Calculated properties

compound	symmetry	case	functional	remark	surface energy [J/m²]
AgMnSe2 (silver manganese selenide)	P-3m1, #164	(11-20) face, 5.6 Å thick layer	r2SCAN+rVV10	-	0.74
Nb5Ge (niobium germanide)	Cmmm, #65	(010) face, 6.8 Å thick layer	vdW-DF	doubtful: it includes the strain energy of another functional's geometry	2.50
SrCuIn3	I4mm	(100) surface, 4.5 Å film	MACE-MPA-0 (machine-learned potential)	-	0.60
ordered In0.25Ga0.75P0.75As0.25(11-20) surface	R3m, #160	9.9 Å thick layer	r2SCAN+D4	-	0.81
Co3NiAl3 intermetallic	R3m, #160	(11-20) face, 5.3 Å thick layer	MEAM (force field)	-	1.55
Ag2Cu7 intermetallic	C2/m, #12	(100) face, 20.8 Å thick layer	EAM (force field)	-	1.21
Ca4YIn5 intermetallic	P4/mmm, #123	(110) face, 10.7 Å thick layer	HISS	doubtful: it includes the strain energy of another functional's geometry	0.72
VMo intermetallic	P4/nmm, #129	(001) face, 12.2 Å thick layer	HSE	doubtful: it includes the strain energy of another functional's geometry	3.71
La2NiAgZn	P21/m	(010) surface, 9.0 Å film	mBEEF	doubtful: it includes the strain energy of another functional's geometry	0.90
RbInP (rubidium indium phosphide)	C2/m, #12	(010) face, 8.3 Å thick layer	MACE-MPA-0 (machine-learned potential)	-	0.36
TiNbVSn intermetallic	F-43m, #216	(110) face, 6.8 Å thick layer	GGA-PBEsol	-	1.98
PdCuZnAl	P4mm	(110) surface, 8.6 Å film	MACE-MPA-0 (machine-learned potential)	-	1.06